GAM predicts that Ag2BiAsO6 (space group C2, monoclinic) (remark: doubtful: the cell and its end members may not have kept one structure) has an alloy formation enthalpy from the C2/m parent compounds AgAsO3 and AgBiO3 of 19.85 meV atom⁻¹.